Task: estimate the PBEsol result for C5Si (space group P3m1) (+1.5% biaxial strain in the (0001) plane).
Answer: cell volume per atom 7.4 Å³ per atom

Q: What does PBEsol give for ordered Mg0.5Zn0.5Al2O4 (space group F-43m)?
A: The unit-cell edge length a is 8.102 Å, the mass per unit volume is 4.067 g/cc and the avg. NN distance rNN is 1.923 Å.